Calculations on Ti5Ta4Nb (C2/m) with r2SCAN yield a shear modulus μ of 36.4 GPa, an elastic modulus of 101 GPa, a Poisson coefficient of 0.38, a density of 9.91 g/cc, a bulk modulus of elasticity of 141 GPa and a universal anisotropy index A^U of 0.31.
Calculations on Th2Ni7 (R-3m) with r2SCAN yield a shear modulus μ of 58.2 GPa, an elastic modulus of 156 GPa, a Poisson coefficient of 0.34, a density of 11.2 g/cc, a bulk modulus of elasticity of 158 GPa and a universal anisotropy index A^U of 0.14.
Calculations on V12P7 (P-6) with r2SCAN yield a shear modulus μ of 115 GPa, an elastic modulus of 292 GPa, a Poisson coefficient of 0.27, a density of 5.75 g/cc, a bulk modulus of elasticity of 211 GPa and a universal anisotropy index A^U of 0.17. Experimentally, V12P7 (anti-Th7S12 type, P63/m) has a density of 5.6 g/cm³ (X-ray diffraction).
With r2SCAN, we obtain for post-aragonite BaCO3 a shear modulus μ of 23.3 GPa, an elastic modulus of 62.6 GPa, a Poisson coefficient of 0.34, a density of 4.93 g/cc, a bulk modulus of elasticity of 62.6 GPa and a universal anisotropy index A^U of 7.3. As measured, BaCO3 (witherite, Pnma) has a density of 4.29 g/cm³ and a bulk modulus of 50 GPa (diamond-anvil direct volume measurement).
With r2SCAN+rVV10, we obtain for KCeAgS3 (Cmcm) a shear modulus μ of 20.7 GPa, an elastic modulus of 51.8 GPa, a Poisson coefficient of 0.25, a density of 4.29 g/cc, a bulk modulus of elasticity of 31.9 GPa and a universal anisotropy index A^U of 1.9.
Calculations on La4GeBiSe2 (P2/m) with r2SCAN+rVV10 yield a shear modulus μ of 36.3 GPa, an elastic modulus of 91.3 GPa, a Poisson coefficient of 0.26, a density of 6.67 g/cc, a bulk modulus of elasticity of 63.1 GPa and a universal anisotropy index A^U of 1.3.
Calculations on Pr3Tl (Pm-3m) with r2SCAN yield a shear modulus μ of 23.0 GPa, an elastic modulus of 58.2 GPa, a Poisson coefficient of 0.26, a density of 8.19 g/cc, a bulk modulus of elasticity of 41.1 GPa and a universal anisotropy index A^U of 0.13.
Calculations on BiInTeS2 (P21/m) with r2SCAN+rVV10 yield a shear modulus μ of 18.9 GPa, an elastic modulus of 47.1 GPa, a Poisson coefficient of 0.25, a density of 6.04 g/cc, a bulk modulus of elasticity of 27.4 GPa and a universal anisotropy index A^U of 1.5.